Calculated properties

crystal & functional & result \\
\hline
Ca2Pt3O8(0001) (R-3m)/RbMnF3(111) (Pm-3m) interface & r²SCAN+rVV10 with HSE06 band edges & ΔE_v (film relative to the substrate) 1.00 eV; ΔE_c (film relative to the substrate) -1.53 eV \\
AgInS2(101) (I-42d) with a PbO(100) (Pbcm) overlayer & r²SCAN+rVV10 & ideal work of separation 0.32 J m⁻²; minimum distance across the interface d_min 2.94 Å; interface dipole potential -0.65 eV \\